First-principles data

a-InGaZnO4 at a low density of 4.75 g/cm³, H atom (of a hydroxyl; nearest O at 0.975 and 2.32 Å; its O has Zn at 2.08 Å (which has 4 O), In at 2.20 Å (5 O), In at 2.21 Å (6 O)) at interstitial H (charge -1; as a hydroxyl; nearest metals In at 2.5 Å, Zn at 2.5 Å, In at 2.8 Å, Ga at 2.9 Å and In at 3.0 Å) / LAK on r2SCAN geometries (remark: such values missed their lab check, which had only other elements; a learned potential made the glass; metals trap two of the electrons, and in HSE06 such forms are almost never as stable as charge +1) / nuclear quadrupole coupling constant C_Q of ²H: 0.270 MHz / asymmetry parameter η of the electric field gradient tensor: 0.04
clean 2×1-reconstructed Si(001) with two top layers of Ge, reaction SiHCl3(g) → SiHCl2* + Cl* (dissociative adsorption; the two halves go to the two atoms of one dimer) at whichever two nearby dimer atoms give the lowest path (bare Ge and bare Ge), 2.36 nm² cell / r2SCAN+rVV10 (remark: not checked against measurements) / reactant adsorption energy (negative if bound): -0.41 eV / reaction energy ΔE, separated reactants → product: -1.62 eV
Al at the Σ9 (114)[1-10] symmetric tilt grain boundary in fcc Cu, substituting for Cu 3.6 Å from the boundary plane, one solute atom per 1.08 nm² / r2SCAN (remark: this method missed its lab check) / E_seg relative to a substitutional site in bulk Cu (negative if bound): -0.01 eV
hydrogenated amorphous silicon carbide (SiC:H) with 42% H (modelled as Si40C44H60), reaction Si-C + HF → Si-F + H-C of one molecule with one Si-C bond, at one 1.9 Å bond picked for a low transition state, with the attacked Si bonded to 4 C, and the leaving C to 4 Si at angles of 84°, 104° and 136° to the bond / rev-vdW-DF2 on r2SCAN+rVV10 geometries (remark: the same calculation in r2SCAN+rVV10 missed its lab check on reaction energies; the glass is a bond-switching model) / overall reaction energy from the free gas molecule and guest-free glass to the product (negative if downhill): -0.93 eV